{"formula": "a Si dangling bond (backed by three O) with added NH2 near the interface of SiO2 on Si(001)", "case": "3.1 Å into the amorphous SiO2 from interface 1", "xc": "HSE06", "remark": "one site in one model; shallow levels aren't counted; a lower structure may be missing", "Fermi-level-independent charge state within the band gap of Si [e]": 0.00}